DFT results

B2GP-PLYP-D3(BJ)//ωB97X-D3(BJ) run on gas-phase dissociative ionization e⁻ + AsCl2(OtBu) → AsCl(OtBu) + Cl⁺ + 2 e⁻ (remark: not checked against measurements) finished: thermodynamic energy threshold E_thr at 0 K = 16.16 eV
r2SCAN-D4//ωB97X-D3(BJ) run on SiF(NiPr2)⁺ + F + 2e⁻ channel in electron ionization of gaseous SiF2(NiPr2) (remark: not checked against measurements) finished: thermodynamic energy threshold E_thr at 0 K = 12.85 eV
PBE0-D3(BJ)//ωB97X-D3(BJ) run on the gas-phase dissociative ionization e⁻ + ZrCl2(OtBu) → ZrCl(OtBu) + Cl⁺ + 2 e⁻ (remark: not checked against measurements; a ground state's spin is unsure) finished: thermodynamic energy threshold E_thr at 0 K = 18.31 eV
CCSD(T)//ωB97X-D3(BJ) run on gas-phase reaction e + MoOF → MoO + F⁺ + 2e (remark: not checked against measurements; some of this molecule's thresholds have a large triples correction) finished: thermodynamic energy threshold E_thr at 0 K = 23.38 eV